Within DFT-HSE06, In on Si's site next to interstitial C in diamond cubic Si (Fd-3m) (charge 0, spin 1/2, about Cs symmetry, nucleus: Si with 1 C at 1.81 Å and 3 Si at 2.33 to 2.39 Å, 1.81 Å from the atom with the most spin) (remark: sensitive to the k-mesh; rough, as it's sensitive to the k-mesh; the isotropic part lacks core polarization) is found to have a ²⁹Si HFC A<sub>xx</sub> (principal value of smallest magnitude) of 27.4 MHz, a ²⁹Si principal hyperfine coupling constant (intermediate in magnitude) of 28.9 MHz and a ²⁹Si principal hyperfine coupling constant of largest magnitude of 31.4 MHz.
Within DFT-HSE06, the Mg-vacancy pair (Mg<sub>Si</sub>–V<sub>C</sub>) in 4H-SiC (4H polytype, charge +1, spin 1/2, on the hexagonal site of Si and the quasi-cubic site of C, about C1 symmetry, nucleus: Si with 4 C at 1.85 to 1.89 Å, 1.85 Å from the atom with the most spin, mean of 2 alike) (remark: the isotropic part lacks core polarization) is found to have a ²⁹Si HFC A<sub>xx</sub> (principal value of smallest magnitude) of 25.1 MHz, a ²⁹Si principal hyperfine coupling constant (intermediate in magnitude) of 27.6 MHz and a ²⁹Si principal hyperfine coupling constant of largest magnitude of 29.2 MHz.
Within DFT-HSE06, Zn on Si's site in beta-Si3N4 (P63/m) (charge -1, spin 1/2, about Cs symmetry, nucleus: Si with 4 N at 1.72 to 1.74 Å, 1.74 Å from the atom with the most spin, mean of 2 alike) (remark: the isotropic part lacks core polarization) is found to have a ²⁹Si HFC A<sub>xx</sub> (principal value of smallest magnitude) of 28.3 MHz, a ²⁹Si principal hyperfine coupling constant (intermediate in magnitude) of 28.5 MHz and a ²⁹Si principal hyperfine coupling constant of largest magnitude of 29.4 MHz.